{"formula": "Ti-Cu-Ga compound TiCuGa₂", "sg": "P4/mmm", "xc": "r2SCAN", "N_3d(EF) of Ti in states/(eV·Ti atom)": 1.02, "N_3d(EF) of Cu in states/(eV·Cu atom)": 0.12, "N_4s(EF) of Ga in states/(eV·Ga atom)": 0.011, "N_4p(EF) of Ga in states/(eV·Ga atom)": 0.14}
{"formula": "YScCr₂B₈ (yttrium scandium chromium boride)", "sg": "Pmc2₁", "xc": "r2SCAN", "N_4d(EF) of Y in states/(eV·Y atom)": 0.075, "N_3d(EF) of Sc in states/(eV·Sc atom)": 0.092, "N_3d(EF) of Cr in states/(eV·Cr atom)": 0.099, "N_2p(EF) of B in states/(eV·B atom)": 0.012}
{"formula": "LaYB₁₂ (lanthanum yttrium boride)", "sg": "Fm3̄m", "xc": "r2SCAN", "N_5d(EF) of La in states/(eV·La atom)": 0.29, "N_4f(EF) of La in states/(eV·La atom)": 0.17, "N_4d(EF) of Y in states/(eV·Y atom)": 0.39, "N_2p(EF) of B in states/(eV·B atom)": 0.064}
{"formula": "Sr₂AuZnN (strontium gold zinc nitride)", "sg": "P2₁/m", "xc": "r2SCAN", "N_4d(EF) of Sr in states/(eV·Sr atom)": 0.39, "N_5d(EF) of Au in states/(eV·Au atom)": 0.037, "N_3d(EF) of Zn in states/(eV·Zn atom)": 0.018, "N_2p(EF) of N in states/(eV·N atom)": 0.25}